Simulation summary

According to r²SCAN, LaPd2Au (Pmma) has a calculated energy band gap of 0.00 eV.

As measured, Ta2Al (P42/mnm) has a band gap of 0 eV (metallic, no gap). According to r²SCAN, σ-Ta2Al (P42/mnm) has a calculated energy band gap of 0.00 eV.

At the r²SCAN level, orthorhombic intermetallic Co₂RuSn₂ (#51) shows a calculated energy band gap of 0.00 eV.

At the HSE level, monoclinic Gd₂MgPtO₆ (gadolinium magnesium platinum oxide) (#14) shows a calculated energy band gap of 3.91 eV.

Measurements on BeTe (F-43m) find a band gap of 2.8 eV (zinc blende, 300 K, indirect, optical reflection). According to evGW0, cubic beryllium telluride (BeTe) (#216) has a calculated energy band gap of 3.33 eV.

At the HSE level, triclinic Ca₁₁ZnO₁₂F₁₂ (#1) shows a calculated energy band gap of 5.24 eV.

According to DD-r2SCANH with spin-orbit coupling, tetragonal CdZnTe₂ (cadmium zinc telluride) (#122) has a calculated energy band gap of 1.78 eV.

According to HSE, rhombohedral In₂HfI₆ (indium hafnium iodide) (#148) has a calculated energy band gap of 2.47 eV.

According to HSE06+D3, monoclinic MoN₁₆S₁₅F₄₈ (#8) has a calculated energy band gap of 5.56 eV.

At the HSE level, PbTiO4 (I41md) shows a calculated energy band gap of 2.52 eV.

At the HSE level, monoclinic MgCd₂Te₃ (magnesium cadmium telluride) (#9) shows a calculated energy band gap of 2.13 eV.

At the r²SCAN level, Pd8CuAu2 (C2/m) shows a calculated energy band gap of 0.00 eV.

At the HSE level, triclinic AlGa₇Si₈O₂₈ (#1) shows a calculated energy band gap of 5.94 eV.

At the r²SCAN level, Hf2GaGe (P21/m) shows a calculated energy band gap of 0.00 eV.

At the HSE level, triclinic Sn₁₅Cd₁₆VAs₂₄P₈ (#1) shows a calculated energy band gap of 0.78 eV.

According to HSE, monoclinic CdSe₂O₅ (#15) has a calculated energy band gap of 4.56 eV.